Computed values

ZrO2 (polar orthorhombic, No. 29) doped with Y and W on 6.25% and 3.12% of the cation sites respectively, stress-free, one quasi-random Zr29Y2WO64 cell | r²SCAN+rVV10 | effective coordination number of Y: 6.7 | average bond length l_av of Y: 2.263 Å | effective coordination number of Zr: 6.7 | average bond length l_av of Zr: 2.146 Å | effective coordination number of W: 6.1 | average bond length l_av of W: 1.964 Å
Y-doped AlN in the planar-constrained layered hexagonal phase (25% cation substitution, dopants sequentially filling neighboring (0001) planes), stress-free, Al36Y12N48 cell | r²SCAN+rVV10 | effective coordination number of Y: 4.4 | average bond length l_av of Y: 2.127 Å | effective coordination number of Al: 4.6 | average bond length l_av of Al: 2.035 Å | effective coordination number of N: 4.5 | average bond length l_av of N: 2.056 Å
ZrO2 in the centrosymmetric orthorhombic Pbcn structure with yttrium substituting for 6.25% of the cations and chlorine for 3.12% of the anions, stress-free, one quasi-random Zr30Y2O62Cl2 cell | r²SCAN+rVV10 | effective coordination number of Y: 5.7 | average bond length l_av of Y: 2.241 Å | effective coordination number of Zr: 5.6 | average bond length l_av of Zr: 2.097 Å | effective coordination number of O: 2.9 | average bond length l_av of O: 2.103 Å